Computed values

Q: What does PBEsol on r2SCAN geometries give for the recoil ejection of H3O from the surface of initially bare amorphous HfO₂, then with 10.0 HBr per nm² added (0 K, 1.19 nm² cell, kick of H₃O as one unit along the outward surface normal, not covalently bound, O 1.36 Å beneath the topmost atom) (remark: not checked against measurements; it's an ion on the surface but leaves neutral, so this includes moving an electron; a learned potential made the glass)?
A: The unrelaxed binding energy of H₃O (cost of removal as a neutral unit, all atoms fixed) is 5.28 eV.